Simulation summary

Calculations on the reaction MoCl5 → MoCl4* + Cl* at a full inhibitor layer of bis(dimethylamino)dimethylsilane (bound by SiMe2(NMe2)2 → SiC4H12N* + C2H6N*; 1.1 per nm²), less one molecule per cell, on clean (100) surface of TiN (lateral cell area: 1.78 nm²) with r2SCAN+rVV10 yield a Mo–Cl distance of the forming or breaking bond in the activated complex of 3.46 angstrom and a Cl–Ti distance of the forming or breaking bond in the activated complex of 2.49 angstrom.